Computed values

| Crystal | Symmetry | Case | Method | Result |
|---|---|---|---|---|
| Cs1 Fe1 Mg1 S3 | Cmcm | - | r2SCAN+rVV10 | largest atom-resolved magnetic moment 3.46 μ_B; saturation magnetisation μ_0M_s 0.00 T; ferromagnetic stabilization energy relative to the lowest competing magnetic order -222 meV per magnetic atom |
| Cl8 Re1 Tc1 | P2 | - | r2SCAN+rVV10 | ρ 3.94 g/cm³; decomposition energy ΔE<sub>d</sub> (compound minus competing phases) 9 meV/atom; crystal binding energy relative to isolated atoms 3.47 eV/atom |
| Ir1 Si1 Zr1 | Pnma | temperature: 1600 | PET-MAD | average coefficient of linear thermal expansion between 300 K and 1600 K from MD simulations using a universal machine-learning potential 9.6 10⁻⁶/K; thermal expansion anisotropy (max − min over the cell axes) from 300 K to 1600 K in MD with a universal interatomic potential 1.6 10⁻⁶/K |
| Ca2VO4 | P42/ncm | - | r2SCAN+U | net magnetic moment μ 0.0 Bohr magnetons per atom |